Computed values

- a bilayer of WSSe (S-W-Se from the bottom) on WSSe (Se-W-S from the bottom) midway between AbA BcB and AbA CaC stacking, at +4% biaxial strain, sites lettered from the bottom, anions in capitals: LDA (remark: not checked against measurements) E − E(AbA BcB) 21.44 meV per unit cell, vertical separation between the closest atomic planes of neighboring layers 2.973 Å
- bilayer of MoSSe (Se-Mo-S from the bottom) over MoSSe (S-Mo-Se from the bottom) at the stacking midway between AbA BcB and AbA CaC, biaxial strain of +2%, stacking sequence read from the bottom up, capital letters denote anions: rev-vdW-DF2 (remark: not checked against measurements; sensitive to the choice of valence shells) E − E(AbA BcB) 16.81 meV per unit cell, vertical separation between the closest atomic planes of neighboring layers 3.295 Å
- a bilayer of H-MoSTe (Te-Mo-S from the bottom) on MoSe2 in AbA AbA stacking, sites lettered from the bottom, anions in capitals, strained to a common lattice: LDA (remark: not checked against measurements) E − E(AbA BcB) 64.50 meV per unit cell, vertical separation between the closest atomic planes of neighboring layers 3.975 Å, ΔV (top vacuum − bottom vacuum) -1319.9 mV